Computed values

At the TASK on r2SCAN+rVV10 geometries level, 2H-MoS2 (space group P63/mmc) with F replacing 2.08% of the S atoms (7.7×10²⁰ cm⁻³) (bulk layered host, neutral dopants in periodic supercell geometry, lattice held at undoped r2SCAN+rVV10 values, site sym. m, w/o SOC) (remark: not checked against measurements; another form is close in energy, and other methods may prefer it) shows a CBM weight on F of 0.5 % and an E_c(minority spin) − E_c(majority spin) of -0.011 eV.